rev-vdW-DF2 predicts that SiCl3 (space group R-3) (at 1.5 GPa) has a strong-absorption edge at α = 10 × 10⁴ cm⁻¹ of 5.088 eV, an optical reflectance for 589 nm light of 10.17 %, a refractive index at a wavelength of 589 nm of 1.936, a k (589 nm) of 0.000, a refractive index at a wavelength of 193 nm of 2.314 and a k (193 nm) of 0.485.
HSE06 hybrid DFT gives 8H-SiC (space group No. 186) (+3.6% shear strain between [11-20] and [1-100]) a strong-absorption edge at α = 10 × 10⁴ cm⁻¹ of 5.692 eV, an optical reflectance for 589 nm light of 18.47 %, a refractive index at a wavelength of 589 nm of 2.507, a k (589 nm) of 0.000, a refractive index at a wavelength of 193 nm of 3.584 and a k (193 nm) of 0.493. In the lab, unstrained SiC (hexagonal, P63mc) shows a refractive index of 2.68 (single crystal, at 495.9 nm, 298 K).